With r2SCAN+rVV10, we obtain for MgSbTe2I [R-3m] a density of 5.42 g/cm³, an energy above competing phases of 18 meV/atom and a cohesive energy of 2.81 eV/atom.

With r2SCAN+rVV10, we obtain for Sn5O8 [P21/c] a density of 6.50 g/cm³, an energy above competing phases of 13 meV/atom and a cohesive energy of 4.88 eV/atom.

Calculations on calcium scandium hafnium nitride (CaSc2Hf2N5) [No. 12] with r2SCAN meta-GGA yield a density of 7.73 g/cm³, an energy above competing phases of 26 meV/atom, a cohesive energy of 6.70 eV/atom and a states at Fermi level of 0.14 per eV per atom.

With r2SCAN meta-GGA, we obtain for potassium copper germanide (KCuGe) [No. 198] a density of 4.00 g/cm³, a cohesive energy of 2.88 eV/atom and a states at Fermi level of 0.163 per eV per atom.

With r2SCAN+rVV10, we obtain for ordered K0.25Na0.75GaTe2 [No. 89] a density of 5.02 g/cm³, an energy above competing phases of 4 meV/atom and a cohesive energy of 3.02 eV/atom.

With r2SCAN meta-GGA, we obtain for La2ZnO4 [P42/ncm] a density of 6.86 g/cm³, an energy above competing phases of 56 meV/atom and a cohesive energy of 5.99 eV/atom.

Calculations on calcium copper vanadium oxide (CaCu5V2O12) [No. 11] with r2SCAN meta-GGA yield a density of 4.72 g/cm³, an energy above competing phases of 187 meV/atom, a cohesive energy of 4.72 eV/atom and a states at Fermi level of 0.22 per eV per atom.

Calculations on silver cadmium oxide (Ag4CdO5) [No. 87] with r2SCAN meta-GGA yield a density of 8.32 g/cm³, an energy above competing phases of 102 meV/atom, a cohesive energy of 2.95 eV/atom and a states at Fermi level of 0.53 per eV per atom.